Calculated properties

Task: estimate the r²SCAN result for Lu-substituted polar orthorhombic HfO2 with Lu on 6.25% of cation sites and 1.56% of the O sites vacant to compensate it (stress-free, one quasi-random Hf30Lu2O63 cell, single domain, axis 1 the long one and 3 along the polarization as counted from fluorite) (remark: not checked against measurements).
Answer: C44 90 GPa, C55 83 GPa and C66 122 GPa